Calculated properties

crystal, symmetry, case, theory, remark, result
B2 CoAl, Pm-3m, "Ge substituting for Al, 1 in 16", r2SCAN+SOC, -, electronic density of states near the Fermi level (within about 0.4 eV) 0.528 states/eV per atom
PtNiF2, R-3m, "neutral F interstitial, 36-atom cell", r2SCAN, doubtful, electronic density of states near the Fermi level (within about 0.4 eV) 0.407 states/eV per atom; degree of spin polarisation around EF -34.37 %; total spin moment ms of the cell 22.2 μ_B
tetragonal Y2Pt3CuGa4, "P-4m2, No. 115", "neutral platinum antisite on the gallium site (PtGa) (site 3 of 3), 30-atom host supercell", PBEsol, doubtful: it relaxed to a cell whose proportions differ from the given one's by over 8%, electronic density of states near the Fermi level (within about 0.4 eV) 0.521 states/eV per atom
NiIn2Te4, I-4, "I substituting for Te, 1 in 20", optPBE-vdW, -, electronic density of states near the Fermi level (within about 0.4 eV) 0.676 states/eV per atom; degree of spin polarisation around EF -29.42 %; total spin moment ms of the cell 6.436 μ_B; maximum atom-resolved spin moment 0.771 μ_B